| formula | space group | system | functional | remark | result |
|---|---|---|---|---|---|
| rhombohedral Al4C3 | R-3m | -1.5% uniaxial strain along [1-100] | CHGNet 0.3.0 (machine-learned potential) | - | total energy per atom referenced to zero strain 1.332 meV/atom; uniaxial stress (tension positive) -2.276 GPa |
| monoclinic AgNCO | P21/m | -4.5% [100] uniaxial strain, lateral dimensions fixed | rVV10 | - | total energy per atom referenced to zero strain 3.625 meV/atom; uniaxial stress (tension positive) -1.896 GPa |
| wurtzite GaAs | P63mc | -0.5% biaxial strain in the (11-20) plane | LDA | - | total energy per atom referenced to zero strain 0.589 meV/atom; average of the two in-plane principal stresses (tension taken as positive) -0.809 GPa |
| monoclinic KLa2NbO6 | C2/m | -1% equibiaxial strain in (001) | r2SCAN | - | total energy per atom referenced to zero strain 2.026 meV/atom; average of the two in-plane principal stresses (tension taken as positive) -2.092 GPa |
| rhombohedral CaSb2SnO6 | R3 | sheared by +0.75% between the [1-100] and [0001] axes | PBEsol | - | total energy per atom referenced to zero strain 0.057 meV/atom; shear stress τ 0.156 GPa |
| zinc-blende AlP | F-43m | +0.5% biaxial strain in the (110) plane | SevenNet-0 (machine-learned potential) | - | total energy per atom referenced to zero strain 0.447 meV/atom; average of the two in-plane principal stresses (tension taken as positive) 0.692 GPa |
| cubic ZrMoZn4 | F-43m | +1% equibiaxial strain in (111) | PET-OMat-S (machine-learned potential) | - | total energy per atom referenced to zero strain 2.240 meV/atom; average of the two in-plane principal stresses (tension taken as positive) 2.268 GPa |
| chalcopyrite AgInS2 | I-42d | +3% shear strain between [100] and [001] | PBEsol | - | total energy per atom referenced to zero strain 1.547 meV/atom; shear stress τ 0.695 GPa |
| orthorhombic ordered Sc0.5Al0.5N | Pmmn | +3% [100] uniaxial strain, lateral dimensions fixed | BLYP | - | total energy per atom referenced to zero strain 12.72 meV/atom; uniaxial stress (tension positive) 13.01 GPa |
| tetragonal ordered Ta0.5Nb0.5CoSi | P-4m2 | under biaxial strain of +1.5% in the (001) plane, other dimensions fixed | MACE-MPA-0 (machine-learned potential) | - | total energy per atom referenced to zero strain 9.321 meV/atom; average of the two in-plane principal stresses (tension taken as positive) 6.386 GPa |
| HfZrO4 | I-4m2 | +0.75% biaxial strain in the (001) plane | PET-MAD-S 1.6 (machine-learned potential) | - | total energy per atom referenced to zero strain 1.339 meV/atom; average of the two in-plane principal stresses (tension taken as positive) 2.013 GPa |
| monoclinic PbTiO3 | P21/m | -3% equibiaxial strain in (100) | r2SCAN-L | - | total energy per atom referenced to zero strain 7.692 meV/atom; average of the two in-plane principal stresses (tension taken as positive) -2.216 GPa |
| BaCu2S2 | I41/amd | -1% biaxial strain in the (001) plane | PBEsol | - | total energy per atom referenced to zero strain 1.075 meV/atom; average of the two in-plane principal stresses (tension taken as positive) -0.736 GPa |
| 2H-SnS2 | P-3m1 | -1.5% biaxial strain in the (0001) plane | LDA | - | total energy per atom referenced to zero strain 4.904 meV/atom; average of the two in-plane principal stresses (tension taken as positive) -2.447 GPa |
| tetragonal RbMgTlF4 | I4mm | +1.2% equibiaxial strain in (001) | PBEsol | - | total energy per atom referenced to zero strain 1.347 meV/atom; average of the two in-plane principal stresses (tension taken as positive) 1.081 GPa |
| tetragonal ThSiSe | I4/mmm | sheared by +1.5% between the [110] and [001] axes | PET-MAD-S 1.6 (machine-learned potential) | - | total energy per atom referenced to zero strain 1.064 meV/atom; shear stress τ 0.955 GPa |
| trigonal ZrPtS3Te | P3m1 | +0.5% equibiaxial strain in (0001) | rVV10 | - | total energy per atom referenced to zero strain 0.476 meV/atom; average of the two in-plane principal stresses (tension taken as positive) 0.682 GPa |
| trigonal ordered Cd0.5Hg0.5S | P3m1 | +1.2% equibiaxial strain in (0001) | Stillinger-Weber (force field) | - | total energy per atom referenced to zero strain 2.775 meV/atom; average of the two in-plane principal stresses (tension taken as positive) 1.465 GPa |
| rhombohedral HgHfCl6 | R-3 | +4.5% [0001] uniaxial strain, lateral dimensions fixed | PBEsol | - | total energy per atom referenced to zero strain 6.783 meV/atom; uniaxial stress (tension positive) 1.856 GPa |
| TlSe-type In0.5Ga0.5Te | I4/mcm | -1% equibiaxial strain in (110) | PBEsol | - | total energy per atom referenced to zero strain 1.254 meV/atom; average of the two in-plane principal stresses (tension taken as positive) -0.720 GPa |
| orthorhombic CoB | Pnma | +3% equibiaxial strain in (010) | HSEsol | - | total energy per atom referenced to zero strain 22.81 meV/atom; average of the two in-plane principal stresses (tension taken as positive) 16.02 GPa |
| Na3In2GaO6 | P-31m | -1% uniaxial strain along [0001] | r2SCAN | - | total energy per atom referenced to zero strain 0.849 meV/atom; uniaxial stress (tension positive) -2.298 GPa |
| In2Ga2AlAs5 | I-4m2 | +0.8% biaxial strain in the (001) plane | PET-OMat-S (machine-learned potential) | - | total energy per atom referenced to zero strain 0.877 meV/atom; average of the two in-plane principal stresses (tension taken as positive) 0.670 GPa |
| tetragonal Ti3Cu4 | I4/mmm | -1% equibiaxial strain in (001) | PET-OMat-S (machine-learned potential) | - | total energy per atom referenced to zero strain 1.703 meV/atom; average of the two in-plane principal stresses (tension taken as positive) -1.965 GPa |
| orthorhombic Ca2CuO3 | Immm | -3% strain applied along the [100] axis | PET-OMat-S (machine-learned potential) | - | total energy per atom referenced to zero strain 6.059 meV/atom; uniaxial stress (tension positive) -5.207 GPa |
| stannite-type Cu2CdSnSe4 | - | -2.4% equibiaxial strain in (100) | PBEsol | - | total energy per atom referenced to zero strain 5.309 meV/atom; average of the two in-plane principal stresses (tension taken as positive) -1.501 GPa |
| tetragonal ordered MgS0.4Te0.6 | I-4m2 | sheared by +5.4% between the [110] and [001] axes | PET-OMAD-S (machine-learned potential) | - | total energy per atom referenced to zero strain 4.521 meV/atom; shear stress τ 0.959 GPa |
| trigonal Sc2AlN3 | P-3m1 | -1% equibiaxial strain in (0001) | MACE-MPA-0 (machine-learned potential) | - | total energy per atom referenced to zero strain 3.492 meV/atom; average of the two in-plane principal stresses (tension taken as positive) -5.414 GPa |
| monoclinic Se2S | C2 | +0.5% equibiaxial strain in (010) | rVV10 | doubtful: it relaxed to a cell whose proportions differ from the given one's by over 8% | total energy per atom referenced to zero strain 0.244 meV/atom; average of the two in-plane principal stresses (tension taken as positive) 0.304 GPa |
| rhombohedral AuAgCl6 | R-3 | -1% equibiaxial strain in (0001) | r2SCAN+D3(BJ)-ATM | - | total energy per atom referenced to zero strain 0.432 meV/atom; average of the two in-plane principal stresses (tension taken as positive) -0.307 GPa |
| wurtzite InSb | P63mc | +5.4% shear strain between [1-100] and [0001] | r2SCAN | - | total energy per atom referenced to zero strain 5.614 meV/atom; shear stress τ 0.954 GPa |
| trigonal BaCa2P2 | P-3m1 | +1.5% strain applied along the [11-20] axis | rev-vdW-DF2 | - | total energy per atom referenced to zero strain 1.170 meV/atom; uniaxial stress (tension positive) 0.810 GPa |